{"compound": "dimolybdenum nitride", "space_group": "I41/amd, #141", "system": "tantalum impurity atoms dissolved, chemical potentials bounded by the elemental phases or spontaneous vacancy formation, competing compounds not considered", "method": "PBEsol on r²SCAN geometries", "remark": "the same calculation in r2SCAN missed its lab check; the host's order may not be its lowest; the perfect host can distort, which makes this less sure; this route is in doubt", "Q (V_Mo mechanism, equilibrium, Mo-rich, from the most stable site) [eV]": 3.11, "equilibrium activation energy for diffusion by the Mo vacancy mechanism, relative to its most stable site (N-rich limit) [eV]": 2.81}
{"compound": "molybdenum monocarbide", "space_group": "P-6m2, #187", "system": "cobalt impurity atoms dissolved, chemical potentials bounded by the elemental phases or spontaneous vacancy formation, competing compounds not considered", "method": "RPBE on r²SCAN geometries", "remark": "the same calculation in r2SCAN missed its lab check", "Q (V_Mo mechanism, equilibrium, Mo-rich, from the most stable site) [eV]": 8.07, "equilibrium activation energy for diffusion by the C vacancy mechanism, relative to its most stable site (Mo-rich limit) [eV]": 5.18, "equilibrium activation energy for diffusion by the Mo vacancy mechanism, relative to its most stable site (C-rich limit) [eV]": 7.70, "Q (V_C mechanism, equilibrium, C-rich, from the most stable site) [eV]": 6.29}
{"compound": "molybdenum disilicide", "space_group": "I4/mmm, #139", "system": "gold impurity atoms dissolved, chemical potentials bounded by the elemental phases or spontaneous vacancy formation, competing compounds not considered", "method": "optB86b-vdW on r²SCAN geometries", "remark": "the same calculation in r2SCAN missed its lab check; may not be converged with the cell's size; this route is in doubt", "Q (V_Mo mechanism, equilibrium, Mo-rich, from the most stable site) [eV]": 11.05, "equilibrium activation energy for diffusion by the Si vacancy mechanism, relative to its most stable site (Mo-rich limit) [eV]": 2.40, "equilibrium activation energy for diffusion by the Mo vacancy mechanism, relative to its most stable site (Si-rich limit) [eV]": 7.76, "Q (V_Si mechanism, equilibrium, Si-rich, from the most stable site) [eV]": 3.25}
{"compound": "molybdenum phosphide", "space_group": "P-6m2, #187", "system": "aluminum impurity atoms dissolved, chemical potentials bounded by the elemental phases or spontaneous vacancy formation, competing compounds not considered", "method": "optB86b-vdW on r²SCAN geometries", "remark": "the same calculation in r2SCAN missed its lab check; this route is in doubt", "Q (V_Mo mechanism, equilibrium, Mo-rich, from the most stable site) [eV]": 7.83, "equilibrium activation energy for diffusion by the Mo vacancy mechanism, relative to its most stable site (P-rich limit) [eV]": 4.50}